PtSnSe4 [No. 164], bismuth at the tin position, 1 in 4 by rVV10 → substitution energy 0.55 eV
ordered HfS1.5Se0.5 [No. 156], lutetium at the hafnium position (next to 6 S), 1 in 8 by MACE-MPA-0+D3(BJ) (machine-learned potential) → substitution energy -0.12 eV
Li2Si [No. 166], cadmium at the lithium position (11-fold site), 1 in 16 by PW91 (remark: doubtful: it includes the strain energy of another functional's geometry) → substitution energy 0.36 eV
TaWS3Se [No. 156], arsenic at the selenium position, 1 in 4 by PBE (remark: doubtful: it includes the strain energy of another functional's geometry) → substitution energy 1.60 eV
ZrCuSi2 [P4/nmm], In substituting for Si (4-fold site), 1 in 16 by PBEsol → substitution energy 1.70 eV
ordered Sn0.5Ge0.5S1.5Se0.5 [No. 1], bromine at the sulfur position (site 1 of 3), 1 in 18 by LDA (remark: doubtful: it includes the strain energy of another functional's geometry) → substitution energy 0.41 eV
ordered Cd0.5Zn0.5O [No. 156], silver at the cadmium position (site 2 of 2), 1 in 8 by PBEsol → substitution energy 2.70 eV
TiMoTe4 [P-6m2], Bi substituting for Te (next to 3 Ti), 1 in 16 by LDA (remark: doubtful: it includes the strain energy of another functional's geometry) → substitution energy 1.22 eV